With fully quasi-harmonic phonons in HSE06 (with r2SCAN's k-mesh correction), we obtain for orthorhombic MgB4 [Pnma, orthorhombic] an average linear thermal expansion coefficient at 300 K (HSE06, full QHA) of 5.9 10⁻⁶/K.